Q: What does PBEsol + non-self-consistent spin-orbit coupling on rescaled r²SCAN geometries give for a freestanding 0.65-nm-thick (0001)-oriented thin film of Os (osmium) [#194] (3-atomic-layer film with current flowing along [1-100] at 300 K) (remark: not checked against measurements)?
A: The ballistic electrical conductance per unit width with a rigid -0.2 eV shift of the Fermi level is 9.98 G₀/nm, the ballistic electrical conductance per unit width with a rigid -0.1 eV shift of the Fermi level is 11.4 G₀/nm, the ballistic electrical conductance per unit width with a rigid +0.1 eV shift of the Fermi level is 12.3 G₀/nm and the ballistic electrical conductance per unit width with a rigid +0.2 eV shift of the Fermi level is 12.4 G₀/nm.

Task: estimate the PBEsol on rescaled r²SCAN geometries result for a free-standing 0.64 nm thick (110) film of IrAl [Pm-3m] (3 atomic layers, with 7.9 O atoms/nm² adsorbed in an ordered layer on the top face, 300 K, current along [001]) (remark: not checked against measurements).
Answer: ballistic electrical conductance per unit width with a rigid -0.2 eV shift of the Fermi level 6.82 G₀/nm, ballistic electrical conductance per unit width with a rigid -0.1 eV shift of the Fermi level 7.27 G₀/nm, ballistic electrical conductance per unit width with a rigid +0.1 eV shift of the Fermi level 7.31 G₀/nm and ballistic electrical conductance per unit width with a rigid +0.2 eV shift of the Fermi level 7.30 G₀/nm

Task: estimate the r2SCAN result for a freestanding 0.44-nm-thick (110)-oriented thin film of Ag (elemental silver) [#225] (3-atomic-layer film with current flowing along [001] at 300 K) (remark: not checked against measurements).
Answer: width-normalised Sharvin conductance GSh/W 5.21 G₀/nm, ballistic conductance per unit area 0.928 ×10¹⁵ S/m², (G_bal/A)/(G_bal/A)_bulk 1.08 and σ/σ_bulk in the constant relaxation time approximation with τ = τ_bulk 0.936

Task: estimate the PBEsol on rescaled r²SCAN geometries result for a free-standing 0.64 nm thick (0001) film of Ru [P63/mmc] (3 atomic layers, with 7.9 N atoms/nm² adsorbed in an ordered layer on the top face, 300 K, current along [11-20]) (remark: not checked against measurements).
Answer: ballistic electrical conductance per unit width with a rigid -0.2 eV shift of the Fermi level 10.7 G₀/nm, ballistic electrical conductance per unit width with a rigid -0.1 eV shift of the Fermi level 11.7 G₀/nm, ballistic electrical conductance per unit width with a rigid +0.1 eV shift of the Fermi level 11.4 G₀/nm and ballistic electrical conductance per unit width with a rigid +0.2 eV shift of the Fermi level 11.1 G₀/nm

Q: What does r2SCAN give for a freestanding 0.77-nm-thick (100)-oriented thin film of Ir (iridium) [#225] (slab of 4 atomic layers, ordered N adlayer (6.7 atoms/nm²) on the top surface, 300 K, transport along [011]) (remark: not checked against measurements)?
A: The ballistic electrical conductance per unit width with a rigid -0.2 eV shift of the Fermi level is 13.9 G₀/nm, the ballistic electrical conductance per unit width with a rigid -0.1 eV shift of the Fermi level is 13.3 G₀/nm, the ballistic electrical conductance per unit width with a rigid +0.1 eV shift of the Fermi level is 11.9 G₀/nm and the ballistic electrical conductance per unit width with a rigid +0.2 eV shift of the Fermi level is 13.4 G₀/nm.

Q: What does PBEsol on rescaled r²SCAN geometries give for a freestanding 0.92-nm-thick (111)-oriented thin film of Al (aluminum) [#225] (4-atomic-layer film with current flowing along [10-1] at 300 K) (remark: not checked against measurements)?
A: The ballistic electrical conductance per unit width with a rigid -0.2 eV shift of the Fermi level is 15.2 G₀/nm, the ballistic electrical conductance per unit width with a rigid -0.1 eV shift of the Fermi level is 15.8 G₀/nm, the ballistic electrical conductance per unit width with a rigid +0.1 eV shift of the Fermi level is 16.2 G₀/nm and the ballistic electrical conductance per unit width with a rigid +0.2 eV shift of the Fermi level is 16.6 G₀/nm.

Q: What does PBEsol on rescaled r²SCAN geometries give for a freestanding 0.75-nm-thick (110)-oriented thin film of CoSi2 (cobalt disilicide) [#225] (slab of 4 atomic layers, ordered O adlayer (5 atoms/nm²) on the top surface, 300 K, transport along [1-10]) (remark: not checked against measurements)?
A: The width-normalised Sharvin conductance GSh/W is 5.97 G₀/nm, the ballistic conductance per unit area is 0.616 ×10¹⁵ S/m², the (G_bal/A)/(G_bal/A)_bulk is 0.766, the σ/σ_bulk in the constant relaxation time approximation with τ = τ_bulk is 0.527 and the G_bal/G_bal,clean along the same crystal direction is 0.818.

Q: What does r2SCAN give for a free-standing 1.34 nm thick (110) film of Mo [Im-3m] (6 atomic layers, 300 K, current along [001]) (remark: not checked against measurements)?
A: The width-normalised Sharvin conductance GSh/W is 23.4 G₀/nm, the ballistic conductance per unit area is 1.35 ×10¹⁵ S/m², the (G_bal/A)/(G_bal/A)_bulk is 1.10 and the σ/σ_bulk in the constant relaxation time approximation with τ = τ_bulk is 0.966.

Q: What does r²SCAN on rescaled PBEsol geometries give for a freestanding 0.8-nm-thick (110)-oriented thin film of CoAl (cobalt aluminide) [#221] (4-atomic-layer film with current flowing along [1-10] at 300 K) (remark: not checked against measurements)?
A: The ballistic electrical conductance per unit width with a rigid -0.2 eV shift of the Fermi level is 7.52 G₀/nm, the ballistic electrical conductance per unit width with a rigid -0.1 eV shift of the Fermi level is 7.42 G₀/nm, the ballistic electrical conductance per unit width with a rigid +0.1 eV shift of the Fermi level is 4.68 G₀/nm and the ballistic electrical conductance per unit width with a rigid +0.2 eV shift of the Fermi level is 4.97 G₀/nm.

Q: What does r2SCAN give for a freestanding 1.21-nm-thick (100)-oriented thin film of TaAs (tantalum arsenide) [#109] (7-atomic-layer film with current flowing along [010] at 300 K) (remark: not checked against measurements; magnetic here, unlike the bulk, perhaps spuriously; functionals differ widely on its moments)?
A: The ballistic electrical conductance per unit width with a rigid -0.2 eV shift of the Fermi level is 3.70 G₀/nm, the ballistic electrical conductance per unit width with a rigid -0.1 eV shift of the Fermi level is 3.55 G₀/nm, the ballistic electrical conductance per unit width with a rigid +0.1 eV shift of the Fermi level is 2.36 G₀/nm and the ballistic electrical conductance per unit width with a rigid +0.2 eV shift of the Fermi level is 2.65 G₀/nm.

Task: estimate the RPBE on rescaled r²SCAN geometries result for a freestanding 1.82-nm-thick (110)-oriented thin film of NiAl (nickel monoaluminide) [#221] (slab of 9 atomic layers, ordered F adlayer (8.6 atoms/nm²) on the top surface, 300 K, transport along [1-10]) (remark: not checked against measurements).
Answer: width-normalised Sharvin conductance GSh/W 20.1 G₀/nm, ballistic conductance per unit area 0.840 ×10¹⁵ S/m², (G_bal/A)/(G_bal/A)_bulk 0.843, σ/σ_bulk in the constant relaxation time approximation with τ = τ_bulk 0.708 and G_bal/G_bal,clean along the same crystal direction 0.943

Q: What does RPBE on rescaled r²SCAN geometries give for a freestanding 1.07-nm-thick (100)-oriented thin film of Cu (copper) [#225] (slab of 6 atomic layers, ordered F adlayer (7.8 atoms/nm²) on the top surface, 300 K, transport along [011]) (remark: not checked against measurements)?
A: The ballistic electrical conductance per unit width with a rigid -0.2 eV shift of the Fermi level is 9.78 G₀/nm, the ballistic electrical conductance per unit width with a rigid -0.1 eV shift of the Fermi level is 7.89 G₀/nm, the ballistic electrical conductance per unit width with a rigid +0.1 eV shift of the Fermi level is 10.5 G₀/nm and the ballistic electrical conductance per unit width with a rigid +0.2 eV shift of the Fermi level is 12.4 G₀/nm.

Task: estimate the PBEsol on rescaled r²SCAN geometries result for a free-standing 2.41 nm thick (100) film of CoSi [P213] (44 atomic layers, both faces Co/Si-terminated and cut 0.87 Å above the next Co/Si layer, 300 K, current along the more conductive in-plane <100> axis) (remark: not checked against measurements; functionals differ widely on its moments).
Answer: width-normalised Sharvin conductance GSh/W 6.34 G₀/nm, ballistic conductance per unit area 0.203 ×10¹⁵ S/m², (G_bal/A)/(G_bal/A)_bulk 2.69 and σ/σ_bulk in the constant relaxation time approximation with τ = τ_bulk 2.26

Task: estimate the RPBE on rescaled r²SCAN geometries result for a freestanding 0.99-nm-thick (110)-oriented thin film of CuAl2 (copper dialuminide) [#140] (9-layer slab, Al-terminated on both sides, outermost Al–Al interlayer spacing 1.35 Å before relaxation, ordered H adlayer on the top surface at 4.9 atoms/nm², transport along [1-1-1] at 300 K) (remark: not checked against measurements).
Answer: ballistic electrical conductance per unit width with a rigid -0.2 eV shift of the Fermi level 9.18 G₀/nm, ballistic electrical conductance per unit width with a rigid -0.1 eV shift of the Fermi level 9.31 G₀/nm, ballistic electrical conductance per unit width with a rigid +0.1 eV shift of the Fermi level 7.44 G₀/nm and ballistic electrical conductance per unit width with a rigid +0.2 eV shift of the Fermi level 6.67 G₀/nm

Q: What does PBEsol + non-self-consistent spin-orbit coupling on rescaled r²SCAN geometries give for a freestanding 1.26-nm-thick (10-10)-oriented thin film of WC (tungsten carbide) [#187] (asymmetric slab of 10 atomic layers, C-terminated top surface, T = 300 K, transport along [0001]) (remark: not checked against measurements; functionals differ widely on its moments)?
A: The width-normalised Sharvin conductance GSh/W is 9.99 G₀/nm, the ballistic conductance per unit area is 0.616 ×10¹⁵ S/m², the (G_bal/A)/(G_bal/A)_bulk is 2.58 and the σ/σ_bulk in the constant relaxation time approximation with τ = τ_bulk is 2.06.

Task: estimate the r2SCAN result for a freestanding 0.84-nm-thick (10-10)-oriented thin film of MoP (molybdenum phosphide) [#187] (thickness: 6 atomic layers, non-equivalent faces, top termination: P, top-side adsorbate: H (ordered, 9.7 atoms/nm²), T = 300 K, J ∥ [0001]) (remark: not checked against measurements).
Answer: width-normalised Sharvin conductance GSh/W 7.62 G₀/nm, ballistic conductance per unit area 0.702 ×10¹⁵ S/m², (G_bal/A)/(G_bal/A)_bulk 0.956, σ/σ_bulk in the constant relaxation time approximation with τ = τ_bulk 0.491 and G_bal/G_bal,clean along the same crystal direction 0.938

Task: estimate the r²SCAN on rescaled PBEsol geometries result for a freestanding 4.07-nm-thick (111)-oriented thin film of Pt (platinum) [#225] (18-atomic-layer film with current flowing along [1-21] at 300 K) (remark: not checked against measurements).
Answer: width-normalised Sharvin conductance GSh/W 91.2 G₀/nm, ballistic conductance per unit area 1.72 ×10¹⁵ S/m², (G_bal/A)/(G_bal/A)_bulk 0.837 and σ/σ_bulk in the constant relaxation time approximation with τ = τ_bulk 0.732

Q: What does PBEsol + non-self-consistent spin-orbit coupling on rescaled r²SCAN geometries give for a freestanding 1.09-nm-thick (111)-oriented thin film of RuSi (ruthenium monosilicide) [#221] (13-atomic-layer slab, Si termination on both surfaces, 300 K, current ∥ [10-1]) (remark: not checked against measurements)?
A: The width-normalised Sharvin conductance GSh/W is 6.73 G₀/nm, the ballistic conductance per unit area is 0.477 ×10¹⁵ S/m², the (G_bal/A)/(G_bal/A)_bulk is 1.11 and the σ/σ_bulk in the constant relaxation time approximation with τ = τ_bulk is 0.818.

Task: estimate the PBEsol on rescaled r²SCAN geometries result for a freestanding 1.94-nm-thick (100)-oriented thin film of RhAl (rhodium aluminide) [#221] (13-atomic-layer slab, Al termination on both surfaces, 300 K, current ∥ [011]) (remark: not checked against measurements).
Answer: ballistic electrical conductance per unit width with a rigid -0.2 eV shift of the Fermi level 10.6 G₀/nm, ballistic electrical conductance per unit width with a rigid -0.1 eV shift of the Fermi level 12.9 G₀/nm, ballistic electrical conductance per unit width with a rigid +0.1 eV shift of the Fermi level 16.3 G₀/nm and ballistic electrical conductance per unit width with a rigid +0.2 eV shift of the Fermi level 18.4 G₀/nm

Q: What does RPBE on rescaled r²SCAN geometries give for a freestanding 0.21-nm-thick (110)-oriented thin film of RuAl (ruthenium aluminide) [#221] (1 atom thick, at 300 K, current in the [001] direction) (remark: not checked against measurements)?
A: The width-normalised Sharvin conductance GSh/W is 3.43 G₀/nm, the ballistic conductance per unit area is 1.24 ×10¹⁵ S/m², the (G_bal/A)/(G_bal/A)_bulk is 1.00, the σ/σ_bulk in the constant relaxation time approximation with τ = τ_bulk is 0.801 and the majority-spin fraction of the ballistic conductance is 32 %.

Q: What does r2SCAN give for a free-standing 0.71 nm thick (111) film of Al3Sc [Pm-3m] (3 atomic layers, with 3.5 N atoms/nm² adsorbed in an ordered layer on the top face, 300 K, current along [10-1]) (remark: not checked against measurements)?
A: The ballistic electrical conductance per unit width with a rigid -0.2 eV shift of the Fermi level is 3.62 G₀/nm, the ballistic electrical conductance per unit width with a rigid -0.1 eV shift of the Fermi level is 3.39 G₀/nm, the ballistic electrical conductance per unit width with a rigid +0.1 eV shift of the Fermi level is 3.01 G₀/nm and the ballistic electrical conductance per unit width with a rigid +0.2 eV shift of the Fermi level is 3.42 G₀/nm.

Task: estimate the RPBE on rescaled r²SCAN geometries result for a freestanding 0.44-nm-thick (0001)-oriented thin film of TaSi2 (tantalum disilicide) [#180] (2-atomic-layer film with current flowing along [11-20] at 300 K) (remark: not checked against measurements).
Answer: ballistic electrical conductance per unit width with a rigid -0.2 eV shift of the Fermi level 3.77 G₀/nm, ballistic electrical conductance per unit width with a rigid -0.1 eV shift of the Fermi level 4.03 G₀/nm, ballistic electrical conductance per unit width with a rigid +0.1 eV shift of the Fermi level 3.72 G₀/nm and ballistic electrical conductance per unit width with a rigid +0.2 eV shift of the Fermi level 3.21 G₀/nm

Task: estimate the PBEsol + non-self-consistent spin-orbit coupling on rescaled r²SCAN geometries result for a freestanding 0.72-nm-thick (0001)-oriented thin film of TaN (tantalum mononitride) [#187] (5-atomic-layer slab, Ta termination on both surfaces, 300 K, current ∥ [1-100]) (remark: not checked against measurements; functionals differ widely on its moments).
Answer: ballistic electrical conductance per unit width with a rigid -0.2 eV shift of the Fermi level 9.34 G₀/nm, ballistic electrical conductance per unit width with a rigid -0.1 eV shift of the Fermi level 8.74 G₀/nm, ballistic electrical conductance per unit width with a rigid +0.1 eV shift of the Fermi level 6.79 G₀/nm and ballistic electrical conductance per unit width with a rigid +0.2 eV shift of the Fermi level 5.42 G₀/nm

Q: What does PBEsol + non-self-consistent spin-orbit coupling on rescaled r²SCAN geometries give for a freestanding 0.59-nm-thick (101)-oriented thin film of MoSi2 (molybdenum disilicide) [#139] (atomic layers: 6, termination: Si on Mo (both faces), unrelaxed first interlayer spacing: 0.99 Å, temperature: 300 K, current direction: [1-1-1]) (remark: not checked against measurements)?
A: The width-normalised Sharvin conductance GSh/W is 4.51 G₀/nm, the ballistic conductance per unit area is 0.591 ×10¹⁵ S/m², the (G_bal/A)/(G_bal/A)_bulk is 3.81 and the σ/σ_bulk in the constant relaxation time approximation with τ = τ_bulk is 2.29.